Simulation summary

AuInTe2 (space group Pbcn) by r2SCAN+rVV10 => ionisation energy I of the free-standing layer 5.89 eV, electron affinity of an isolated layer 4.01 eV, layer thickness between outermost atomic planes 3.87 angstrom, interlayer distance in the bulk crystal 6.49 angstrom, shortest interlayer contact 3.50 angstrom
cubic inverse perovskite Ca3GeO, O(Ge) by r2SCAN with HSE06 band edges (remark: further charges may be stable) => no-phonon line energy for electron trapping by the defect in charge state +1 0.25 eV, Franck-Condon shift dFC for capture of an electron by a center of charge +1 0.24 eV, average phonon energy for electron capture in charge state +1 34 meV, lower bound on the Huang–Rhys factor S for electron capture in charge state +1 7.1, classical barrier for nonradiative electron capture in the +1 charge state 0.00 eV
orthorhombic NaNH2 (1 1 1) surface, outermost layer H, subsurface H and N, from the bulk band edges by HSE => ionization potential (IP) 5.03 eV
ordered Mg0.5Zn0.5Se (space group Cm), V(Mg)⁰, 2a position, fractional coordinates 0.25, 0, 0.74, magnesium-rich environment by r2SCAN+rVV10 => ΔEf 5.39 eV